Calculated properties

We ran PBEsol ΔSCF on r²SCAN+rVV10 geometries on a C atom (in C3H8ClOSi; bonded to 2 H and 2 C) of the adsorbed product of the step O-Si(nPr)Cl2* + H2O → O-Si(nPr)Cl(OH)* + HCl (earlier: Si(nPr)Cl3 binds at O-H and loses Cl as HCl) on OH-terminated amorphous SiO2 (4.1 OH nm⁻²) (adsorbate coverage of 0.69 per nm²) (remark: not checked against measurements; one small patch, and a learned potential made the glass; the surface is metastable, as it has a lower form; the product may have lower forms) and found that its core-level C 1s binding-energy shift (relative to C bonded to 2 H and 2 C in gaseous Si(nPr)Cl3) is -0.70 eV.